single Mo adatom on the Cu(100) surface whose outermost layer is one-quarter Mg | r2SCAN+rVV10 (remark: not checked against measurements; the adatom is metastable, as it's lower once it enters or rearranges the surface; the added element's arrangement is assumed) | hopping diffusion barrier E_hop along the lowest-barrier direction: 0.522 eV | Ea (exchange mechanism, adatom with surface atom): 0.736 eV